Calculated properties

At the LDA level, the (100) face of As1 P1 Ru1 (space group Pmn21, no. 31) (thickness t = 5.8 Å) (remark: doubtful: it includes the strain energy of another functional's geometry) shows a surface formation energy of 1.97 J/m2.